First-principles data

PET-MAD-S 1.6 (machine-learned potential) run on HfSnO4 in P-4m2, at 9 GPa finished: volume = 11 Å³/atom
r²SCAN run on NiCu6Ge in P-6m2, on the lattice of PdCu6Ge finished: density of states within about 0.2 eV of the Fermi energy = 0.359 states/eV per atom
WC run on SnSiGeO6 in P1, +1.6% biaxial strain in the (010) plane finished: CBM effective mass = 0.49 m₀
GGA-PBEsol run on ReNiSn in F-43m finished: net magnetization = 0.7 μB per atom
MACE-MPA-0 (machine-learned potential) run on SrCoCuGe2 in I-4m2 finished: volume = 18 Å³/atom
BEEF-vdW run on Sc2GeO4 in Fd-3m, at 8 GPa finished: volume = 13 Å³/atom
GGA-PBEsol run on ordered In0.8Al0.2P0.8Sb0.2 in Imm2, -3% biaxial strain in the (001) plane (remark: doubtful: the gap is so narrow that the bands may be crossed or inverted) finished: calculated bandgap energy = 0.1 eV
LDA run on Co3Ni5 in P4/mmm (remark: doubtful) finished: magnetocrystalline anisotropy energy E_MCA (positive favors an easy axis) = 0.028 meV atom⁻¹, magnetocrystalline anisotropy energy density (positive for an easy axis) = 0.454 MJ/m³
LDA run on Cu3BS4 in I-42m finished: density of states within about 0.2 eV of the Fermi energy = 0.605 states/eV per atom
GGA-PBEsol run on Ni8Sn3 in C2/m finished: density of states within about 0.4 eV of the Fermi energy = 0.918 states/eV per atom, VRH shear modulus G = 58.12 GPa, modulus of elasticity (Hill average) = 157.6 GPa, ν (Hill average) = 0.355, longitudinal sound speed in the polycrystalline material = 5.145 km s⁻¹, polycrystalline transverse sound velocity = 2.437 km s⁻¹
PET-OMat-S (machine-learned potential) run on Mn16SnGe in C2/m, +1.2% uniaxial strain along [010] finished: volume = 12 Å³/atom
optB88-vdW run on Ta2NbMo5 in I4/mmm finished: volume = 17 Å³/atom
PBE0@PBE run on Ba3SrNb2O9 in P63/mmc finished: calculated bandgap energy = 6.0 eV
PBE0-1/3 run on C2N2Te in Cmce, at 4.5 GPa finished: calculated minimum direct band gap = 5.230 eV
r²SCAN run on V2PdAuS4 in P312 finished: ρ_calc = 6.775 g/cc, average nearest-neighbour interatomic distance = 2.317 Å, lattice parameter a = 5.486 Å, length of lattice vector c = 15.05 Å
HSE06+D3(BJ) run on ordered SnS1.5Te0.5 in P3m1 finished: density of states within about 0.2 eV of the Fermi energy = 0.143 states/eV per atom
r²SCAN run on NbCo2NiSi5 in P3m1, +1% uniaxial strain along [1-100] finished: density of states within about 0.2 eV of the Fermi energy = 0.214 states/eV per atom, strain energy = 0.901 meV atom⁻¹, σ (uniaxial, tension positive) = 2.290 GPa
LDA run on Ca2MgRh2 in Immm (remark: doubtful: it includes the strain energy of another functional's geometry) finished: formation enthalpy = -0.4 eV per atom
MS0 run on černýite (Cu2CdSnS4), +1% uniaxial strain along [100] finished: volume = 21 Å³/atom
LDA run on CrGa2S4 in P-3m1 finished: net magnetization = 0.5 μB per atom
SOGGA run on KBaBi in F-43m finished: wavenumber of the lowest-lying optical phonon at the Brillouin zone centre (negative if imaginary) = 80.11 1/cm, double refraction (n_e − n_o) = 0.000
r²SCAN run on Au3Cu4In2 in C2/m finished: formation enthalpy = -0.1 eV per atom
r²SCAN run on Ni3In in P63/mmc, at 4 GPa finished: net magnetization = 0.2 μB per atom
GGA-PBEsol run on Ta3W2Mo3 in Immm finished: density of states within about 0.2 eV of the Fermi energy = 0.457 states/eV per atom